[PBE0-D3(BJ)/SMD//B3LYP-D4 with no outer waters] aqueous conversion of [AsCl3] (trigonal pyramidal, singlet) to [AsCl3(H2O)] (seesaw, singlet), balanced by liquid water (remark: not checked against measurements): ΔG°(25 °C) = 11.0 kJ/mol
[ωB97M-V/SMD//B3LYP-D4 with no outer waters] the aqueous conversion of [AlF4(H2O)2]⁻ (octahedral, singlet) to [AlF4(H2O)]⁻ (trigonal bipyramidal, singlet), balanced by liquid water (remark: not checked against measurements): ΔG°(25 °C) = -11.0 kJ/mol
[LC-ωPBE-D3(BJ)/SMD//B3LYP-D4 with no outer waters] aqueous conversion of [Fe(C4H4O6)(H2O)4]⁺ (octahedral, sextet, ligand bound by 1 alcohol O and 1 carboxyl O, protonated at alcohol O and carboxyl O) to [Fe(C4H4O6)(H2O)3]⁺ (octahedral, sextet, ligand bound by 1 alcohol OH and 2 carboxyl O, protonated at alcohol O and coordinated alcohol O), balanced by liquid water; ligand, in any protonation state: L-tartrate (remark: not checked against measurements): ΔG°(25 °C) = 5.1 kJ/mol
[ωB97M-V/SMD//B3LYP-D4 with no outer waters] the aqueous conversion of [Cu(CO3)(H2O)4] (distorted octahedral, doublet, ligand bound by 2 O) to [Cu(CO3)(H2O)2] (square planar, doublet, ligand bound by 2 O), balanced by liquid water; ligand, in any protonation state: carbonate (remark: not checked against measurements): ΔG°(25 °C) = 1.1 kJ/mol
[LC-ωPBE-D3(BJ)/SMD//B3LYP-D4 with no outer waters] transformation of the [GeF3(OH)(H2O)2] octahedron into the [GeF3(OH)(H2O)] trigonal bipyramid in water (spin multiplicity 1 for both), balanced by liquid water (remark: not checked against measurements): ΔG°(25 °C) = -0.8 kJ/mol
[r2SCAN-D4/SMD//B3LYP-D4 with no outer waters] aqueous conversion of [In(H2PO2)(H2O)5]²⁺ (octahedral, singlet, ligand bound by 1 O) to [In(H2PO2)(H2O)6]²⁺ (pentagonal bipyramidal, singlet, ligand bound by 1 O), balanced by liquid water; ligand, in any protonation state: hypophosphite (remark: not checked against measurements): ΔG°(25 °C) = 19.1 kJ/mol
[ωB97M-V/SMD//B3LYP-D4 with no outer waters] aqueous-phase transformation of the distorted octahedral complex [MoO2Cl(OH)(H2O)2] into the trigonal bipyramidal complex [MoO2Cl(OH)(H2O)] (both singlets), balanced by liquid water (remark: not checked against measurements): ΔG°(25 °C) = 10.3 kJ/mol
[ωB97M-V/SMD//B3LYP-D4 with 12 explicit outer waters and a learned potential's vibrations] the aqueous conversion of [Ge(C6H4O2)(OH)2(H2O)] (trigonal bipyramidal, singlet, ligand bound by 2 phenolic O) to [Ge(C6H5O2)(OH)3] (tetrahedral, singlet, ligand bound by 1 phenolic O, protonated at phenolic O), balanced by liquid water; ligand, in any protonation state: catecholate (remark: not checked against measurements; unsure by about 10 kJ/mol): ΔG°(25 °C) = 17.0 kJ/mol
[ωB97M-V/SMD//B3LYP-D4 with 12 explicit outer waters and a learned potential's vibrations] the aqueous conversion of [Pb(NO3)(OH)(H2O)3] (pentagonal pyramidal, singlet, ligand bound by 2 O) to [Pb(NO3)(OH)(H2O)2] (seesaw, singlet, ligand bound by 1 O), balanced by liquid water; ligand, in any protonation state: nitrate (remark: not checked against measurements; unsure by about 10 kJ/mol): ΔG°(25 °C) = 8.0 kJ/mol
[r2SCAN-D4/SMD//B3LYP-D4 with no outer waters] the aqueous conversion of [Fe(NH3)3(H2O)3]²⁺ (octahedral, quintet) to [Fe(NH3)3(H2O)3]²⁺ (octahedral, singlet) (remark: not checked against measurements): ΔG°(25 °C) = 84.7 kJ/mol
[PBE0-D3(BJ)/SMD//B3LYP-D4 with no outer waters] the aqueous conversion of [La(NH2OH)(H2O)7]³⁺ (dodecahedral, singlet, ligand bound by 1 O on N, protonated at amine N) to [La(NH2OH)(H2O)8]³⁺ (capped square antiprismatic, singlet, ligand bound by 1 O on NH, protonated at coordinated O on N), balanced by liquid water; ligand, in any protonation state: hydroxylamine (remark: not checked against measurements): ΔG°(25 °C) = 5.3 kJ/mol
[PBE0-D3(BJ)/SMD//B3LYP-D4 with no outer waters] aqueous conversion of [Nb(SO4)(OH)3(H2O)2] (distorted octahedral, singlet, ligand bound by 1 sulfuryl O) to [NbO(SO4)(OH)(H2O)3] (pentagonal bipyramidal, singlet, ligand bound by 2 sulfuryl O), balanced by liquid water; ligand, in any protonation state: sulfate (remark: not checked against measurements): ΔG°(25 °C) = 4.4 kJ/mol
[LC-ωPBE-D3(BJ)/SMD//B3LYP-D4 with no outer waters] aqueous conversion of [ReO3(H3SiO4)(H2O)2] (distorted octahedral, singlet, ligand bound by 1 O, protonated at O ×3) to [ReO3(H3SiO4)] (tetrahedral, singlet, ligand bound by 1 O, protonated at O ×3), balanced by liquid water; ligand, in any protonation state: silicate (remark: not checked against measurements): ΔG°(25 °C) = -29.6 kJ/mol
[r2SCAN-D4/SMD//B3LYP-D4 with no outer waters] aqueous conversion of [Ni(C2H3O3)(H2O)4]⁺ (octahedral, triplet, ligand bound by 1 alcohol OH and 1 carboxyl O, protonated at coordinated alcohol O) to [Ni(C2H3O3)(H2O)5]⁺ (octahedral, triplet, ligand bound by 1 carboxyl O, protonated at alcohol O), balanced by liquid water; ligand, in any protonation state: glycolate (remark: not checked against measurements): ΔG°(25 °C) = -3.2 kJ/mol
[r2SCAN-D4/SMD//B3LYP-D4 with no outer waters] the aqueous conversion of [In(C2H4NO2)(H2O)4]²⁺ (octahedral, singlet, ligand bound by 1 amine N and 1 carboxyl O) to [In(C2H4NO2)(H2O)5]²⁺ (capped trigonal prismatic, singlet, ligand bound by 1 amine N and 1 carboxyl O), balanced by liquid water; ligand, in any protonation state: glycinate (remark: not checked against measurements): ΔG°(25 °C) = 12.7 kJ/mol
[ωB97M-V/SMD//B3LYP-D4 with 12 explicit outer waters and a learned potential's vibrations] aqueous conversion of [Co(H2P2O7)(H2O)4] (octahedral, quartet, ligand bound by 2 phosphoryl O, protonated at phosphoryl O ×2) to [Co(H2P2O7)(H2O)5] (octahedral, quartet, ligand bound by 1 phosphoryl O, protonated at phosphoryl O ×2), balanced by liquid water; ligand, in any protonation state: pyrophosphate (remark: not checked against measurements; unsure by about 10 kJ/mol): ΔG°(25 °C) = 1.0 kJ/mol
[ωB97M-V/SMD//B3LYP-D4 with 12 explicit outer waters and a learned potential's vibrations] aqueous conversion of [Hg(C6H5N3)(OH)(H2O)]⁺ (T-shaped, singlet, ligand bound by 1 ring N, protonated at ring N) to [Hg(C6H5N3)(OH)(H2O)2]⁺ (seesaw, singlet, ligand bound by 1 ring N, protonated at ring N), balanced by liquid water; ligand, in any protonation state: benzotriazole (remark: not checked against measurements; unsure by about 10 kJ/mol): ΔG°(25 °C) = 14.0 kJ/mol
[PBE0-D3(BJ)/SMD//B3LYP-D4 with no outer waters] aqueous conversion of [B(C2O4)(OH)(H2O)] (tetrahedral, singlet, ligand bound by 2 carboxyl O) to [B(C2HO4)(OH)2] (trigonal planar, singlet, ligand bound by 1 carboxyl O, protonated at carboxyl O), balanced by liquid water; ligand, in any protonation state: oxalate (remark: not checked against measurements): ΔG°(25 °C) = 13.3 kJ/mol
[r2SCAN-D4/SMD//B3LYP-D4 with no outer waters] aqueous conversion of [MoO2(H2PO4)2(H2O)2] (distorted octahedral, singlet, ligand bound by 2 phosphoryl O, protonated at phosphoryl O ×4) to [MoO2(H2PO4)(H3PO4)(OH)(H2O)] (octahedral, singlet, ligand bound by 2 phosphoryl O, protonated at phosphoryl O ×5), balanced by liquid water; ligand, in any protonation state: phosphate (remark: not checked against measurements): ΔG°(25 °C) = -15.9 kJ/mol
[PBE0-D3(BJ)/SMD//B3LYP-D4 with no outer waters] aqueous conversion of [Sb(C3H2O4)(OH)(H2O)] (seesaw, singlet, ligand bound by 2 carboxyl O) to [Sb(C3H2O4)(OH)] (trigonal pyramidal, singlet, ligand bound by 2 carboxyl O), balanced by liquid water; ligand, in any protonation state: malonate (remark: not checked against measurements): ΔG°(25 °C) = 1.8 kJ/mol
[ωB97M-V/SMD//B3LYP-D4 with 12 explicit outer waters and a learned potential's vibrations] the aqueous conversion of [GeCl5(H2O)]⁻ (octahedral, singlet) to [GeCl5]⁻ (trigonal bipyramidal, singlet), balanced by liquid water (remark: not checked against measurements; unsure by about 10 kJ/mol): ΔG°(25 °C) = 11.0 kJ/mol
[PBE0-D3(BJ)/SMD//B3LYP-D4 with no outer waters] the aqueous conversion of [Ti(C2H4NO2)2(OH)2] (distorted octahedral, singlet, ligand bound by 2 amine N and 2 carboxyl O) to [TiO(C2H4NO2)2] (square pyramidal, singlet, ligand bound by 2 amine N and 2 carboxyl O), balanced by liquid water; ligand, in any protonation state: glycinate (remark: not checked against measurements): ΔG°(25 °C) = 23.3 kJ/mol
[r2SCAN-D4/SMD//B3LYP-D4 with no outer waters] aqueous conversion of [Zn(C2O4)(H2O)4] (octahedral, singlet, ligand bound by 2 carboxyl O) to [Zn(C2O4)(H2O)2] (tetrahedral, singlet, ligand bound by 2 carboxyl O), balanced by liquid water; ligand, in any protonation state: oxalate (remark: not checked against measurements): ΔG°(25 °C) = 28.6 kJ/mol
[r2SCAN-D4/SMD//B3LYP-D4 with no outer waters] aqueous conversion of [Si(C6H6O7)(OH)2(H2O)] (trigonal bipyramidal, singlet, ligand bound by 1 alcohol O and 1 carboxyl O, protonated at carboxyl O ×2) to [Si(C6H7O7)(OH)3] (tetrahedral, singlet, ligand bound by 1 alcohol O, protonated at carboxyl O ×3), balanced by liquid water; ligand, in any protonation state: citrate (remark: not checked against measurements): ΔG°(25 °C) = 4.2 kJ/mol